{"formula": "Co(PF₂)* → Co* + PF₂* on the Al/Co-terminated (110) surface of CoAl", "xc": "rev-vdW-DF2", "Co-F distance in the transition state (breaking bond) [Å]": 2.87, "magnitude of the transition state's imaginary frequency (rigid slab) [cm-1]": 58, "net Bader charge on the adsorbate in the transition state [e]": -0.81, "zero-point correction to the forward barrier [eV]": 0.00}